According to r2SCAN+D3(BJ), C10H10F6IN2P (C2/m) (-1.5% biaxial strain in the (100) plane) has a largest P–ligand distance in the first coordination shell of 1.620 angstrom.

According to HSE06+D3, triclinic C₉H₇P₃ (P1̄) (under biaxial strain of +1% in the (001) plane) has a largest P–ligand distance in the first coordination shell of 1.822 angstrom and an out-of-plane strain normal to (001) of -0.854 %.

According to r²SCAN, monoclinic InGa₂AlP₂N₂ (P2) (-2% uniaxial deformation along [010]) has a largest P–ligand distance in the first coordination shell of 2.426 angstrom and a mean transverse strain ε_trans of 0.681 %.

According to r²SCAN, orthorhombic In₃GaP₄ (Amm2) has a largest P–ligand distance in the first coordination shell of 2.575 angstrom.

According to r²SCAN, Ba2InP2 (Cmc21) (+1% biaxial strain in the (001) plane) has a largest P–ligand distance in the first coordination shell of 2.676 angstrom and an out-of-plane strain normal to (001) of -0.897 %.

According to GGA-PBEsol, beta-Li₃PO₄ (-2% uniaxial deformation along [100]) has a largest P–ligand distance in the first coordination shell of 1.555 angstrom and a mean transverse strain ε_trans of 0.583 %.

At the r²SCAN level, Ca2Ag7AuP4 (Pm) (+2.4% biaxial strain in the (001) plane) shows a largest P–ligand distance in the first coordination shell of 2.726 angstrom and an out-of-plane strain normal to (001) of -2.213 %.

According to r2SCAN+D3(BJ), B3N2P (Fmm2) has a largest P–ligand distance in the first coordination shell of 1.857 angstrom.

At the r²SCAN level, monoclinic Al₇P₆Sb (Cm) (+1.5% uniaxial deformation along [010]) shows a largest P–ligand distance in the first coordination shell of 2.405 angstrom and a mean transverse strain ε_trans of -0.377 %.

According to r²SCAN, Y8P4TeSe3 (Imm2) (at 0.5 GPa) has a largest P–ligand distance in the first coordination shell of 2.794 angstrom and a relative change in volume ΔV/V_0 of -0.593 %.

According to r²SCAN, monoclinic Ga₅P₃As₂ (C2) (under biaxial strain of -1% in the (010) plane) has a largest P–ligand distance in the first coordination shell of 2.362 angstrom and an out-of-plane strain normal to (010) of 0.819 %.

According to r²SCAN, monoclinic CrV₃P₄ (Pm) (under biaxial strain of +1% in the (001) plane) has a largest P–ligand distance in the first coordination shell of 2.847 angstrom and an out-of-plane strain normal to (001) of -0.662 %.